Calculated properties

| formula | method | Al-Si distance (new bond in the first product) [Å] | Al-Si Mayer bond order (new bond in the first product) | Hirshfeld charge on the Al in the first product [e] | Si-H distance (new bond in the second product) [Å] | Si-H Mayer bond order (new bond in the second product) | Hirshfeld charge on the Si in the second product [e] |
|---|---|---|---|---|---|---|---|
| gas-phase silyl group transfer between AlH(CH3)2 and Si2H6 producing Al(SiH3)(CH3)2 and SiH4 | ωB97X-D3(BJ) | 2.45 | 0.90 | 0.51 | 1.48 | 0.96 | 0.29 |